First-principles data

Within LDA, CaMgW2O8 (space group I-4, #82) is found to have a relative permittivity ε_r (electronic contribution, averaged over directions) of 4.280, a directionally averaged long-wavelength refractive index of 2.069 and a n_e − n_o of 0.032. Within CHGNet 0.3.0 (machine-learned potential), CuMnAs (space group P4/nmm, #129) (-1% (001) biaxial strain) (remark: not the ground state) is found to have an atomic volume of 14.1 Å3/atom. Within r2SCAN, Bi2O2Se (space group I4/mmm, #139) (+3% (100) biaxial strain) (remark: without LO-TO splitting) is found to have a highest phonon wavenumber at q = 0 (without LO–TO splitting) of 421 cm⁻¹. Co4PtNi (space group P6/mmm, #191) (at a pressure of 3 GPa) was studied in HSE06, where its calculated E_g equals 0.00 eV. ordered Ga0.2Al0.8N (space group I4/m, #87) was studied in r2SCAN, where its bulk modulus B_0 equals 272 GPa. Within PBEsol+DMFT, MnPd2In (space group Fm-3m, #225) (at a pressure of 2.5 GPa) is found to have a largest lasting magnetic moment of any d shell in the paramagnetic regime of 3.993 Bohr magnetons and a highest instantaneous on-site magnetic moment of the d electrons of 4.073 Bohr magnetons. Within r2SCAN, NbIrSi (space group F-43m) is found to have a lowest q = 0 optical phonon frequency ν_opt (minus sign if imaginary) of 233.0 cm⁻¹. Al4NP3 (space group Amm2, #38) (-0.75% (001) biaxial strain) was studied in r2SCAN, where its atomic volume equals 17.4 Å3/atom.